With PBEsol ΔSCF on r²SCAN geometries, we obtain for a N monovacancy complexed with a H interstitial (V_N–H_i) in 2H-aluminium nitride (charge -2, atom: Al with 1 H at 1.63 Å and 3 N at 1.97 to 2.02 Å, 1.6 Å from the defect) (remark: such values missed their lab check, which had only other elements) a core-level Al 2p binding-energy shift (relative to the perfect crystal) of -1.39 eV.

With r²SCAN ΔSCF, we obtain for F replacing O complexed with Ge replacing Al (F_O–Ge_Al) in sapphire (aluminium oxide) (charge 0, atom: Al with 5 O at 1.80 to 1.99 Å and 1 F at 1.91 Å, 1.9 Å from the defect) (remark: such values missed their lab check, which had only other elements) a core-level Al 2p binding-energy shift (relative to the perfect crystal) of 0.41 eV, an initial-state part of the Al 2p shift (relative to the perfect crystal) of 0.37 eV and a final-state (screening) part of the Al 2p shift (relative to the perfect crystal) of 0.04 eV.